First-principles data

Calculations on a Zn–Al defect pair (ZnSn–AlSn) in rutile SnO₂ (#136) (charge -2, spin 1/2, about Cs symmetry, nucleus: Zn with 5 O at 2.04 to 2.10 Å, part of the defect, 2.35 Å from the atom with the most spin) with HSE06 (remark: the isotropic part lacks core polarization) yield a principal ⁶⁷Zn hyperfine value (smallest in size) of -3.94 MHz, a principal ⁶⁷Zn hyperfine value (middle in size) of -4.08 MHz and a principal ⁶⁷Zn hyperfine value (largest in size) of -4.49 MHz. With HSE06, we obtain for a Zn–W defect pair (ZnGa–WIn) in InGaZnO₄ (#10) (Ga and Zn ordered in rows, charge 0, spin 1, on the In site with 6 O at a mean 2.19 Å, about Cs symmetry, nucleus: Zn with 4 O at 1.97 to 2.07 Å, part of the defect, 3.62 Å from the atom with the most spin) (remark: sensitive to the k-mesh; the isotropic part lacks core polarization) a principal ⁶⁷Zn hyperfine value (smallest in size) of 1.86 MHz, a principal ⁶⁷Zn hyperfine value (middle in size) of 1.91 MHz and a principal ⁶⁷Zn hyperfine value (largest in size) of 2.33 MHz.